DFT results

tetragonal RbLiS (P4/nmm, #129) by SevenNet-0+D3(BJ) (machine-learned potential) => heat of formation -1.33 eV/atom
tetragonal CaZrIr (P4/nmm, #129) by hybrid DFT (HSE06) (remark: doubtful: it includes the strain energy of another functional's geometry) => heat of formation -0.62 eV/atom
tetragonal Mg$_{4}$IrCu (I422, #97) by DFT (PBEsol) => heat of formation -0.24 eV/atom
tetragonal NbRuNiAl (I$\bar{4}$m2, #119) by DFT (PBEsol) => heat of formation -0.44 eV/atom
rhombohedral Zr$_{2}$VMo (R$\bar{3}$m, #166) by hybrid DFT (HSE06) => heat of formation -0.08 eV/atom
orthorhombic TaTi$_{2}$W$_{2}$Mo (Amm2, #38) by hybrid DFT (HSE06) => heat of formation -0.03 eV/atom
cubic TiTa$_{2}$Mo (F$\bar{4}$3m, #216) by hybrid DFT (HSE06) => heat of formation 0.04 eV/atom
tetragonal ScAgTe$_{2}$ (P$\bar{4}$2$_{1}$m, #113) by MS-B86bl => heat of formation -0.83 eV/atom
Hf4ZnGa (I422) by DFT (PBEsol) => heat of formation -0.28 eV/atom
triclinic ordered SrGaAlTe$_{2.5}$S$_{1.5}$ (P1, #1) by WC => heat of formation -0.95 eV/atom
rhombohedral V$_{2}$GaC (R$\bar{3}$m, #166) by DFT (PBEsol) => heat of formation -0.53 eV/atom
monoclinic PbB$_{2}$Se$_{2}$S$_{2}$ (C2, #5) by DFT-LDA => heat of formation -0.39 eV/atom
rhombohedral BAl$_{3}$AsSb$_{3}$ (R3m, #160) by r2SCAN+SOC (remark: doubtful: it includes the strain energy of another functional's geometry) => heat of formation -0.07 eV/atom
trigonal Ru$_{2}$AlSi$_{2}$ (P$\bar{3}$m1, #164) by MACE-MPA-0 (machine-learned potential) => heat of formation -0.47 eV/atom
orthorhombic Ti$_{2}$VSi$_{2}$Ge (Cmmm, #65) by AM05 (remark: doubtful: it includes the strain energy of another functional's geometry) => heat of formation -0.52 eV/atom
Ba2LaHfO6 (C2/m) by DFT-LDA (remark: doubtful: it includes the strain energy of another functional's geometry) => heat of formation -3.37 eV/atom